Computed values

monoclinic ZrO$_{2}$ with a (210) twin boundary was studied in DFT (PBEsol) (remark: from thin grains and few k-points, so it can be tenths of an eV off; the two grains' band edges are offset, which narrows the gap), where its highest occupied level relative to the bulk VBM equals -0.04 eV and its lowest unoccupied level with respect to the bulk conduction band bottom equals 0.05 eV. one potassium atom on an unsupported 1T-TiS$_{2}$ monolayer with two sulfur vacancies, one on each side, at the closest possible distance was studied in r²SCAN+rVV10 (remark: not checked against measurements; the empty opening is metastable), where its permeation barrier across the sheet, referenced to the landing site equals 2.40 eV. Randomly placed Al vacancies in Al3Ti (I4/mmm) (D022 structure, 12.0 per 100 lattice sites, or 16% of the Al sites) was studied in DFT (PBEsol) (remark: the lattice partly rebuilt itself on relaxing; a cell changed shape, which a film might not allow; not fully relaxed), where its typical spacing from one titanium atom to the closest other titanium atom equals 2.98 Å, its typical nearest-neighbor distance from Ti to Al equals 2.65 Å and its typical spacing from one aluminum atom to the closest other aluminum atom equals 2.67 Å. Within transition-state theory on ωB97M-V//r²SCAN+rVV10, the reaction HfCl4 → HfCl3* + Cl* at a full inhibitor layer of acetic acid (bound by AcOH + OH* → C2H3O2* + H2O; 6.7 per nm²) on OH-terminated amorphous HfO$_{2}$ (6.7 OH nm⁻²) (1.19 nm² supercell, gas pressure 10 Pa) (remark: not checked against measurements; from a constrained structure, not a true saddle; one patch of a glass that a learned potential made; other bonds change too; with estimated vibrations) is found to have an Arrhenius activation energy referenced to the adsorbed state at 250 °C of 3.99 eV, a log10 of the rate constant from the adsorbed state in s⁻¹ at 250 °C of -25.3 and a log10 of the reactive sticking probability at 250 °C of -28.9. A C atom (in C4H12NSi; bonded to 3 H and N; one of 2 alike) of reacted SiMe2(NMe2)2 (split into C4H12NSi (on Al and O) and C2H6N (on Al)) on clean (0001)-oriented α-Al$_{2}$O$_{3}$ surface (surface coverage 0.73 nm⁻²) was studied in HSE06 ΔSCF on r²SCAN+rVV10 geometries (remark: not checked against measurements; other products may be lower), where its change in C 1s binding energy from that of C bonded to one N and 3 H in bis(dimethylamino)dimethylsilane vapour equals -0.14 eV. Within HSE06 (partly with r²SCAN force constants) + T-matrix, the Co$_\text{B}$ defect in c-BN (charge state -1, 3 unpaired electrons) (remark: not checked against measurements; the defect's scattering is probably a little low; a weak resonance can come from the cell's size; leaves out scattering by the defect's spin or reorientation) is found to have a resonance frequency for phonon scattering of 7.1 THz. SiH$_{2}$I(a) → SiH$_{2}$(a) + I(a) on the Mo(110) facet was studied in r²SCAN+rVV10//rev-vdW-DF2 (remark: the same calculation in rev-vdW-DF2 missed its lab check; the saddle is mainly another motion than the bond's breaking), where its activation energy (E$_{a}$) relative to the adsorbed reactant state equals 0.32 eV. oxygen vacancy (V_O) close to the interface between amorphous HfO$_{2}$ and amorphous In$_{3}$GaZn$_{2}$O$_{8}$ (6.6 Å from interface 2 in a-In$_{3}$GaZn$_{2}$O$_{8}$, coordinated by 1 Ga, 1 In and 1 Zn) was studied in hybrid DFT (HSE06) (remark: one site in one model; shallow levels aren't counted; the defect moves or rebonds away from this site; a nearby site is lower; a lower state of another sort isn't counted; a lower structure may be missing), where its stable charge state q at E$_{F}$ = E$_{V}$ (amorphous In$_{3}$GaZn$_{2}$O$_{8}$) equals 2 e and its defect charge state with the Fermi level at the conduction band edge of amorphous In$_{3}$GaZn$_{2}$O$_{8}$ equals 0.00 e. Within PBE0-D3(BJ)//ωB97X-D3(BJ), the gas-phase ion-pair formation e⁻ + TeO2Cl → TeO2⁺ + Cl⁻ + e⁻ (remark: not checked against measurements) is found to have a thermodynamic energy threshold E$_{thr}$ at 0 K of 8.54 eV. Within transition-state theory with Eckart tunneling on CCSD(T)//ωB97X-D3(BJ), the gas-phase silylation AlH(CH3)2 + SiH4 → Al(SiH3)(CH3)2 + H2 (remark: not checked against measurements) is found to have a log10(k$_{∞}$/cm³ molecule⁻¹ s⁻¹) at 100 °C of -28.8, a log10(k$_{∞}$/cm³ molecule⁻¹ s⁻¹) at 200 °C of -25.5, a log10(k$_{∞}$/cm³ molecule⁻¹ s⁻¹) at 300 °C of -23.3 and a log10(k$_{∞}$/cm³ molecule⁻¹ s⁻¹) at 400 °C of -21.7. Ga_Sn point defect in suspended monolayer 1T-SnS$_{2}$ was studied in rev-vdW-DF2 (remark: such values missed their lab check), where its ε(+1/-1) − E$_{v}$ equals 0.62 eV, its E$_{c}$ − ε(+1/-1) equals 0.86 eV and its defect level ε(+1/-1) with respect to the vacuum level equals -6.32 eV. Within r²SCAN-D4//ωB97X-D3(BJ), the gas-phase dissociative electron attachment e⁻ + ZrF4(NMe3) → ZrF3(NMe3)⁻ + F (remark: not checked against measurements) is found to have a thermodynamic energy threshold E$_{thr}$ at 0 K of 6.55 eV. Within hybrid DFT (HSE06), Mn on La's site in hexagonal La2O3 (P-3m1) (net spin 3 μB at charge +1 and 4 μB at charge 0, in a metastable form at charge 0) (remark: one charge is never the lowest (negative U); the host also self-traps holes; such energies were too low in their lab check) is found to have a vertical emission energy for radiative capture of a hole by the defect in charge state 0 of 0.21 eV and a vertical optical transition energy for hole ionization at q = +1 of 3.33 eV. Within LAK on r²SCAN geometries, GaN:Si (P63mc, [Si] = 2.7×10²¹ cm⁻³, 6.25% of Ga sites) (periodically repeated neutral dopants, lattice constants fixed at the undoped r2SCAN values, no SOC) (remark: not checked against measurements) is found to have a shift of the valence band maximum on doping, referenced to the host atomic cores of -0.073 eV, a Bloch character retained by the valence band edge of 83 %, a percentage contribution of silicon to the valence band maximum (VBM) of 0.2 %, a doping-induced conduction band edge shift (aligned at the host cores) of -0.175 eV, a CBM spectral weight of 97 % and an atom-projected weight of Si at the conduction band edge E$_{C}$ of 2.9 %. NH$_{3}$ loss from the weakly bound gas-phase complex SiCl$_{3}$(NH$_{3}$)⁻ to give SiCl$_{3}$⁻ was studied in ωB97M-V//ωB97X-D3(BJ) (remark: not checked against measurements), where its energy change on dissociation at 0 K equals 0.26 eV. Within ωB97M(2)//PBE0-D3(BJ), the gas-phase reaction Al2H2(CH3)4 → 2 AlH(CH3)2 (remark: not checked against measurements) is found to have a reaction enthalpy for dissociation at 298 K of 141.3 kJ/mol. Within PBEsol on rescaled r²SCAN geometries (VASP), substitutional Cd on the Ag site at the (111) intrinsic stacking fault in Ag (#225) (relative to the bulk site) (remark: not checked against measurements) is found to have a site energy at 1.2 Å from the fault center (hexagonal stacking) of -0.021 eV and an E$_{site}$ at d = 3.6 Å from the fault center (cubic layer) of -0.008 eV. Within RPBE//rev-vdW-DF2, an adlayer of Al(CH3) on Al-terminated RuAl(100) (1.07 nm² cell) (remark: not checked against measurements; lies above a mixture of thinner and denser layers in rev-vdW-DF2) is found to have an integral formation energy per adsorbate at 1.9 nm⁻², Al(s)/CH$_{4}$(g)/H$_{2}$(g) references of 0.64 eV, an integral formation energy per adsorbate at 2.8 nm⁻², Al(s)/CH$_{4}$(g)/H$_{2}$(g) references of 0.63 eV, an integral formation energy per adsorbate at 3.7 nm⁻², Al(s)/CH$_{4}$(g)/H$_{2}$(g) references of 0.65 eV and an integral formation energy per adsorbate at 5.6 nm⁻², Al(s)/CH$_{4}$(g)/H$_{2}$(g) references of 0.61 eV. The reaction Ru(EtCp)2 → C14H17Ru* + H* (by C-H scission, on the surface's metal atoms; Ru(EtCp)2 = bis(ethylcyclopentadienyl)ruthenium) on clean TiN(100) (1.16 nm² supercell) was studied in optB88-vdW//r²SCAN+rVV10 (remark: not checked against measurements), where its adsorbed-product state energy with respect to the isolated reactants (with annealing of the surface) equals -0.58 eV. Within rev-vdW-DF2, substitutional Hf on the Mo site next to Se vacancy in freestanding 2H-MoSe$_{2}$ monolayer (remark: not checked against measurements) is found to have a binding energy E$_{b}$ for neutral pair from neutral constituents (positive = bound) of 0.19 eV. Within PBE0-D3(BJ)//ωB97X-D3(BJ), the electron-attachment-induced fragmentation of vapor-phase Si(GeH$_{3}$)F$_{3}$ into Si(GeH$_{3}$)F$_{2}$⁻ and neutral F (remark: not checked against measurements) is found to have a thermodynamic energy threshold E$_{thr}$ at 0 K of 4.53 eV. the reaction Si3H8* → SiH3SiH2* + SiH3* on Si-terminated tetragonal MoSi2(112) precovered with 12.1 O per nm² (1.24 nm² cell) was studied in optB88-vdW//rev-vdW-DF2 (remark: not checked against measurements; the surface itself rearranges; the layer has a lower arrangement that the search missed; may include a further rebuilding of the surface), where its reaction energy with each species adsorbed separately equals 0.23 eV. the gas-phase reaction BH2F → BH2 + F was studied in PBE0-D3(BJ) (remark: not checked against measurements), where its bond dissociation enthalpy (BDE) at 298 K equals 691.9 kJ/mol and its ΔrS(298 K, 1 bar) equals 130 J/(mol K). dissociation of adsorbed SiCl$_{2}$I into adsorbed SiCl$_{2}$ and an adsorbed I atom on Si-terminated MnP-type RhSi(011) (axes b < a < c) was studied in rev-vdW-DF2, where its Si-I bond length in the transition state (breaking bond) equals 2.84 Å, its TS imaginary mode frequency with a frozen slab (absolute value) equals 9 1/cm, its Q$_{ads}$^TS (Bader, net) equals -0.12 e and its zero-point energy contribution to the forward activation barrier equals -0.01 eV.